Simulation summary

Ge(111) with a monolayer of F (one on each outermost Ge atom), etch step (*Ge)2GeF2 + H2O(g) → (*Ge)GeF2(OH) + *GeH (H2O breaking the Ge-Ge back bond; once the site has reacted with 1 F2), 1.25 nm² cell; rev-vdW-DF2//r2SCAN+rVV10 (remark: r2SCAN+rVV10 missed its lab check on barriers; an adsorbed atom starts beneath the surface); E<sub>a</sub> (from the adsorbed state): 1.21 eV; transition state energy E<sub>TS</sub> referenced to the free reactants: 0.63 eV; activation energy of the reverse reaction: 0.37 eV
OH-terminated SiO<sub>2</sub>(101) (α-cristobalite, single silanols, 4.9 OH nm⁻²), etch step (*NH)(*O)2SiF + HCl(g) → (*NH)(*O)SiClF + *OH (HCl breaking the Si-O back bond; NH in place of one of the site's O neighbours), 1.63 nm² cell; HSE06-D3(BJ)//r2SCAN+rVV10 with a CCSD(T) cluster correction (remark: r2SCAN+rVV10 missed its lab check on barriers); E<sub>a</sub> (from the adsorbed state): 1.70 eV; transition state energy E<sub>TS</sub> referenced to the free reactants: 1.35 eV; activation energy of the reverse reaction: 0.43 eV
Si(110) with a monolayer of H (one on each outermost Si atom), etch step (*Si)(*SiH)2Si• + CH3F(g) → (*Si)(*SiH)2SiF + CH3(g) (the dangling bond taking F from CH3F), 1.25 nm² cell; RPBE//r2SCAN+rVV10 (remark: r2SCAN+rVV10 missed its lab check on barriers; semilocal DFT tends to lower or remove radicals' barriers); E<sub>a</sub> (from the adsorbed state): 0.73 eV; transition state energy E<sub>TS</sub> referenced to the free reactants: 0.83 eV; reverse activation energy relative to the adsorbed products: 1.53 eV; maximum energy increase from any state to any later state along the reaction path, counting desorption: 0.83 eV
β-Si<sub>3</sub>N<sub>4</sub>(0001) (Cl: 6.0 nm⁻², NH: 6.0 nm⁻²), etch step (*N)2(*NH)SiCl + HF(g) + HF(g) → (*N)2SiClF + *NH2 + HF(g) (HF breaking the Si-N back bond (to *NH), with a second HF as the proton's relay), 1.50 nm² cell; rev-vdW-DF2//r2SCAN+rVV10 (remark: r2SCAN+rVV10 missed its lab check on barriers; a higher saddle may lie on the way; the path runs on past a lower adduct); E<sub>a</sub> (from the adsorbed state): 1.57 eV; transition state energy E<sub>TS</sub> referenced to the free reactants: 1.08 eV; reverse barrier from an intermediate: 0.85 eV; maximum energy increase from any state to any later state along the reaction path, counting desorption: 1.74 eV